Calculated properties

Q: What does r²SCAN give for SnNiSr (space group P4/nmm, No. 129)?
A: The resistivity–mean free path product along the worst axis is 41.5 ×10⁻¹⁶ Ω m².

Q: What does r²SCAN give for AlCr (space group Fd-3m, No. 227)?
A: The ΔHf is -0.2 eV/atom.

Task: estimate the r²SCAN result for Al7Cu2Ca3 (space group R-3m, No. 166).
Answer: plasma frequency 4.68 eV, RMS Fermi velocity 6.60 ×10⁵ m/s, ρ0λ product 16.1 ×10⁻¹⁶ Ω m², ωp,min 3.42 eV, maximum Drude plasma frequency 5.19 eV and resistivity scaling figure of merit ρλ for the best axis 13.7 ×10⁻¹⁶ Ω m²

Task: estimate the r²SCAN result for Na2BiPuS4 (space group P2/m).
Answer: ΔHf -1.4 eV/atom

Task: estimate the r²SCAN result for the 119Sn Mössbauer spectrum of SnSc6Ge2Te3 (space group C2/m, No. 12).
Answer: δ(Sn) relative to CaSnO3 or SnO2 1.96 mm/s, quadrupole splitting ΔEQ of Sn -0.31 mm/s, EFG Vzz (Sn) 3.42 ×10²¹ V/m² and EFG asymmetry parameter η at the Sn site 0.77

Task: estimate the r²SCAN result for Mg2NiGa2 (space group C2/m).
Answer: imaginary part of the interband dielectric function at 3 eV 17 and imaginary part of the interband dielectric function at 5 eV 4.7

Q: What does r2SCAN+rVV10 give for KAgHgBr6 (space group P1)?
A: The average volume of potassium atoms by Bader partitioning is 23.0 Å^3, the average volume of silver atoms by Bader partitioning is 24.3 Å^3, the average volume of mercury atoms by Bader partitioning is 23.6 Å^3 and the average volume of bromine atoms by Bader partitioning is 34.6 Å^3.

Q: What does r²SCAN give for Pt7YCa2P3 (space group I-4m2, No. 119)?
A: The D(EF) with spin-orbit interaction is 0.32 per eV per atom and the binding energy per atom relative to free atoms (SOC included) is 5.29 eV/atom.